With r²SCAN, we obtain for AlGaNi2Rh4 (P4/mmm) a field gradient Vzz (Rh) of -0.46 ×10²¹ V/m², a field gradient's asymmetry (Rh) of 0.88, a field gradient Vzz (Ga) of 0.15 ×10²¹ V/m², a field gradient's asymmetry (Ga) of 0.00, a quadrupole coupling size (Ga) of 0.630 MHz and a highest NQR line (Ga) of 0.315 MHz. Calculations on Cr2FeIr3 (Cmmm) with r²SCAN yield a field gradient Vzz (Cr) of -1.18 ×10²¹ V/m², a field gradient's asymmetry (Cr) of 0.20, a quadrupole coupling size (Cr) of 4.29 MHz, a highest NQR line (Cr) of 2.16 MHz, a field gradient Vzz (Fe) of -1.09 ×10²¹ V/m² and a field gradient's asymmetry (Fe) of 0.82. Calculations on AuLa2Pd (Amm2) with r²SCAN yield a field gradient Vzz (Pd) of 5.76 ×10²¹ V/m², a field gradient's asymmetry (Pd) of 0.33, a quadrupole coupling size (Pd) of 91.9 MHz and a highest NQR line (Pd) of 27.0 MHz. Calculations on Cu2Li2S4Ti (I-42m) with r²SCAN yield a field gradient Vzz (S) of 4.26 ×10²¹ V/m², a field gradient's asymmetry (S) of 0.61, a quadrupole coupling size (S) of 7.15 MHz and a highest NQR line (S) of 3.79 MHz. With r²SCAN, we obtain for RbHgF5 (C2/m) a field gradient Vzz (Rb) of -2.96 ×10²¹ V/m², a field gradient's asymmetry (Rb) of 0.61, a quadrupole coupling size (Rb) of 9.55 MHz and a highest NQR line (Rb) of 5.06 MHz. With r2SCAN+rVV10, we obtain for Br3RhTe6 (R-3c) a field gradient Vzz (Rh) of -1.22 ×10²¹ V/m², a field gradient's asymmetry (Rh) of 0.00, a field gradient Vzz (Te) of 53.2 ×10²¹ V/m², a field gradient's asymmetry (Te) of 0.62, a field gradient Vzz (Br) of -21.4 ×10²¹ V/m² and a field gradient's asymmetry (Br) of 0.23. Calculations on Ta3FeRu2 (P4/mmm) with r²SCAN yield a field gradient Vzz (Fe) of 3.50 ×10²¹ V/m², a field gradient's asymmetry (Fe) of 0.00, a field gradient Vzz (Ru) of -1.15 ×10²¹ V/m², a field gradient's asymmetry (Ru) of 0.00, a quadrupole coupling size (Ru) of 12.8 MHz and a highest NQR line (Ru) of 3.83 MHz. Calculations on FGd3O12Se4 (P6_3mc) with r²SCAN yield a field gradient Vzz (Gd) of -7.01 ×10²¹ V/m², a field gradient's asymmetry (Gd) of 0.67, a quadrupole coupling size (Gd) of 215 MHz, a highest NQR line (Gd) of 115 MHz, a field gradient Vzz (F) of -3.15 ×10²¹ V/m² and a field gradient's asymmetry (F) of 0.00. With r²SCAN, we obtain for Ca5TiN4F2 (Amm2) a field gradient Vzz (Ti) of -0.99 ×10²¹ V/m², a field gradient's asymmetry (Ti) of 0.27, a quadrupole coupling size (Ti) of 5.93 MHz, a highest NQR line (Ti) of 1.26 MHz, a field gradient Vzz (F) of -0.88 ×10²¹ V/m² and a field gradient's asymmetry (F) of 0.62. With r2SCAN+rVV10, we obtain for Cl10Gd6Rh (P-1) a field gradient Vzz (Rh) of 17.8 ×10²¹ V/m² and a field gradient's asymmetry (Rh) of 0.56. With r²SCAN, we obtain for AlNiPdPt (Pmmm) a field gradient Vzz (Ni) of -1.19 ×10²¹ V/m², a field gradient's asymmetry (Ni) of 0.16, a quadrupole coupling size (Ni) of 4.65 MHz, a highest NQR line (Ni) of 2.34 MHz, a field gradient Vzz (Pd) of -6.90 ×10²¹ V/m² and a field gradient's asymmetry (Pd) of 0.58. Calculations on natrite (sodium carbonate) with r²SCAN yield a field gradient Vzz (C) of 3.14 ×10²¹ V/m² and a field gradient's asymmetry (C) of 0.02.